Calculated properties

Compound & Case & Method & Remark & ΔE_mix vs. isostructural 2D SnPtS₂Se₂ and 2D SnPtS₂Te₂ [meV per atom] \\
\hline
Sn₂Pt₂S₄Te₃Se & two-dimensional structure & HSEsol & doubtful: it includes the strain energy of another functional's geometry & 5.883 \\
Sn₂Pt₂S₄TeSe₃ & two-dimensional structure & HSEsol & doubtful: it includes the strain energy of another functional's geometry & 1.924 \\